First-principles data

Ba4PtO6 (R-3c) | r²SCAN | net spin moment: 0.00 Bohr magnetons per atom